Calculated properties

Q: What does r2SCAN+rVV10 give for a surface Ti atom (bonded to 5 N, and to I of the adsorbate; level with the adsorbate-free surface's top heavy atom) beside reacted HI (split into I (on Ti) and H (on Ti)) on TiN(100) (clean surface) (adsorbed at an areal density of 0.86/nm²) (remark: other products may be lower)?
A: The shortest Ti–N bond length is 2.12 angstrom, the d_max(Ti–N) is 2.14 angstrom and the d(Ti–I_ads) is 2.77 angstrom.